DFT results

monoclinic zirconium(IV) oxide (space group P21/c), Rh-on-Zr substitution, charge +1, spin 1, about C1 symmetry, nucleus: O with 1 Rh at 2.14 Å and 3 Zr at 2.17 to 2.45 Å, 2.14 Å from the atom with the most spin by PBEsol on HSE06 geometries => isotropic ¹⁷O hyperfine constant A_iso -1.32 MHz, uniaxial hyperfine constant b of the oxygen-17 nucleus (A∥ = a + 2b) -3.46 MHz, oxygen-17 quadrupole coupling constant (QCC) -4.11 MHz, spin-up minus spin-down electron count in the atom's Voronoi cell 0.037 electrons